- Ru2Ir3Zn [P4/mmm]: r²SCAN unscreened intraband plasma energy 6.80 eV, unscreened plasma energy (minimum over polarisation directions) 5.17 eV, plasmonic FOM (−Re ε/Im ε) at 633 nm 0.43, solar absorptance of an opaque sample 26 %, daylight transmittance of a 10 nm film 10 %, hyperbolic spectral bandwidth Δ(ħω) 0.00 eV
- YB [Cmcm]: r²SCAN+rVV10 unscreened intraband plasma energy 4.55 eV, unscreened plasma energy (minimum over polarisation directions) 3.59 eV, lowest bulk plasmon energy 14.85 eV, plasmonic FOM (−Re ε/Im ε) at 633 nm 0.19, solar absorptance of an opaque sample 47 %, daylight transmittance of a 10 nm film 42 %
- Sc3AlO [Cmmm]: r²SCAN unscreened intraband plasma energy 2.61 eV, unscreened plasma energy (minimum over polarisation directions) 2.48 eV, lowest bulk plasmon energy 9.44 eV, solar absorptance of an opaque sample 48 %, daylight transmittance of a 10 nm film 25 %, hyperbolic spectral bandwidth Δ(ħω) 0.00 eV
- Co3SnN [Fd-3m]: r²SCAN unscreened intraband plasma energy 1.64 eV, lowest bulk plasmon energy 14.44 eV, solar absorptance of an opaque sample 45 %, daylight transmittance of a 10 nm film 22 %, avg. Im ε_inter for λ from 800 to 2500 nm 37
- Zr4AuAlN2 [P-6m2]: r²SCAN unscreened intraband plasma energy 3.47 eV, unscreened plasma energy (minimum over polarisation directions) 2.14 eV, lowest bulk plasmon energy 15.04 eV, solar absorptance of an opaque sample 44 %, daylight transmittance of a 10 nm film 25 %, hyperbolic spectral bandwidth Δ(ħω) 0.00 eV
- Y6P2SeS3 [C2/m]: r²SCAN unscreened intraband plasma energy 4.12 eV, unscreened plasma energy (minimum over polarisation directions) 3.53 eV, lowest bulk plasmon energy 2.17 eV, width of the transparency window above the plasmon 0.27 eV, plasmonic FOM (−Re ε/Im ε) at 633 nm 1.5, solar absorptance of an opaque sample 40 %
- Sc2Rh2Ga3Al [Cm]: r²SCAN unscreened intraband plasma energy 4.72 eV, unscreened plasma energy (minimum over polarisation directions) 4.41 eV, lowest bulk plasmon energy 15.58 eV, plasmonic FOM (−Re ε/Im ε) at 633 nm 0.20, solar absorptance of an opaque sample 41 %, daylight transmittance of a 10 nm film 33 %
- Mg3Ag12In [P4/mmm]: r²SCAN unscreened intraband plasma energy 7.72 eV, unscreened plasma energy (minimum over polarisation directions) 7.20 eV, lowest bulk plasmon energy 7.33 eV, plasmonic FOM (−Re ε/Im ε) at 633 nm 4.9, solar absorptance of an opaque sample 14 %, daylight transmittance of a 10 nm film 51 %
- CaAlSi [I41md]: r²SCAN unscreened intraband plasma energy 3.98 eV, unscreened plasma energy (minimum over polarisation directions) 3.60 eV, lowest bulk plasmon energy 14.08 eV, solar absorptance of an opaque sample 55 %, daylight transmittance of a 10 nm film 37 %, hyperbolic spectral bandwidth Δ(ħω) 0.00 eV
- Ta5Nb4Ir [P4/mmm]: r²SCAN unscreened intraband plasma energy 6.07 eV, unscreened plasma energy (minimum over polarisation directions) 4.37 eV, lowest bulk plasmon energy 21.92 eV, plasmonic FOM (−Re ε/Im ε) at 633 nm 0.55, solar absorptance of an opaque sample 32 %, daylight transmittance of a 10 nm film 26 %
- Ni2AuSe4 [P-1]: r²SCAN unscreened intraband plasma energy 2.72 eV, unscreened plasma energy (minimum over polarisation directions) 1.96 eV, lowest bulk plasmon energy 18.42 eV, plasmonic FOM (−Re ε/Im ε) at 633 nm 0.10, solar absorptance of an opaque sample 53 %, daylight transmittance of a 10 nm film 42 %
- Ta4Nb [I4/m]: r²SCAN unscreened intraband plasma energy 7.74 eV, unscreened plasma energy (minimum over polarisation directions) 7.47 eV, lowest bulk plasmon energy 22.34 eV, plasmonic FOM (−Re ε/Im ε) at 633 nm 0.52, solar absorptance of an opaque sample 32 %, daylight transmittance of a 10 nm film 41 %
- Au6Zn [P4/mmm]: r²SCAN unscreened intraband plasma energy 6.46 eV, unscreened plasma energy (minimum over polarisation directions) 6.19 eV, plasmonic FOM (−Re ε/Im ε) at 633 nm 1.9, solar absorptance of an opaque sample 24 %, daylight transmittance of a 10 nm film 42 %, hyperbolic spectral bandwidth Δ(ħω) 0.00 eV
- Cu8Ge [I4/mmm]: r²SCAN unscreened intraband plasma energy 7.22 eV, unscreened plasma energy (minimum over polarisation directions) 6.99 eV, lowest bulk plasmon energy 12.36 eV, plasmonic FOM (−Re ε/Im ε) at 633 nm 1.9, solar absorptance of an opaque sample 21 %, daylight transmittance of a 10 nm film 40 %
- Ta3CoB7 [Cmcm]: r²SCAN unscreened intraband plasma energy 3.59 eV, unscreened plasma energy (minimum over polarisation directions) 3.43 eV, plasmonic FOM (−Re ε/Im ε) at 633 nm 0.04, solar absorptance of an opaque sample 38 %, daylight transmittance of a 10 nm film 17 %, hyperbolic spectral bandwidth Δ(ħω) 0.00 eV
- NbCuGe [P4/nmm]: r²SCAN unscreened intraband plasma energy 2.54 eV, unscreened plasma energy (minimum over polarisation directions) 2.47 eV, lowest bulk plasmon energy 19.49 eV, solar absorptance of an opaque sample 44 %, daylight transmittance of a 10 nm film 22 %, hyperbolic spectral bandwidth Δ(ħω) 0.00 eV
- Y6BiP3Se2 [C2/m]: r²SCAN unscreened intraband plasma energy 3.76 eV, unscreened plasma energy (minimum over polarisation directions) 3.28 eV, lowest bulk plasmon energy 16.24 eV, solar absorptance of an opaque sample 64 %, daylight transmittance of a 10 nm film 55 %, hyperbolic spectral bandwidth Δ(ħω) 0.07 eV
- ZrIr5 [Cmmm]: r²SCAN unscreened intraband plasma energy 5.31 eV, unscreened plasma energy (minimum over polarisation directions) 3.81 eV, lowest bulk plasmon energy 13.79 eV, plasmonic FOM (−Re ε/Im ε) at 633 nm 0.15, solar absorptance of an opaque sample 33 %, daylight transmittance of a 10 nm film 13 %
- La4As2PSe [P2/m]: r²SCAN+rVV10 unscreened intraband plasma energy 3.33 eV, lowest bulk plasmon energy 1.05 eV, width of the transparency window above the plasmon 0.38 eV, solar absorptance of an opaque sample 67 %, daylight transmittance of a 10 nm film 50 %, hyperbolic spectral bandwidth Δ(ħω) 0.00 eV
- HfZr2Al [P4/mmm]: r²SCAN unscreened intraband plasma energy 3.70 eV, unscreened plasma energy (minimum over polarisation directions) 3.46 eV, lowest bulk plasmon energy 16.46 eV, solar absorptance of an opaque sample 38 %, daylight transmittance of a 10 nm film 18 %, hyperbolic spectral bandwidth Δ(ħω) 0.00 eV
- Ac2PtZn3 [Pmm2]: r²SCAN unscreened intraband plasma energy 3.85 eV, unscreened plasma energy (minimum over polarisation directions) 3.45 eV, plasmonic FOM (−Re ε/Im ε) at 633 nm 1.1, solar absorptance of an opaque sample 31 %, daylight transmittance of a 10 nm film 41 %, avg. Im ε_inter for λ from 800 to 2500 nm 56
- Nb2Rh2In [P4/mbm]: r²SCAN unscreened intraband plasma energy 3.77 eV, unscreened plasma energy (minimum over polarisation directions) 3.65 eV, lowest bulk plasmon energy 13.03 eV, solar absorptance of an opaque sample 41 %, daylight transmittance of a 10 nm film 15 %, hyperbolic spectral bandwidth Δ(ħω) 0.00 eV
- Ca3MgCu2 [C2/m]: r²SCAN unscreened intraband plasma energy 3.60 eV, unscreened plasma energy (minimum over polarisation directions) 3.27 eV, lowest bulk plasmon energy 9.75 eV, plasmonic FOM (−Re ε/Im ε) at 633 nm 1.3, solar absorptance of an opaque sample 27 %, daylight transmittance of a 10 nm film 49 %
- Mg2Ir3Sn [R-3m]: r²SCAN unscreened intraband plasma energy 2.99 eV, unscreened plasma energy (minimum over polarisation directions) 2.60 eV, lowest bulk plasmon energy 16.25 eV, plasmonic FOM (−Re ε/Im ε) at 633 nm 0.19, solar absorptance of an opaque sample 38 %, daylight transmittance of a 10 nm film 20 %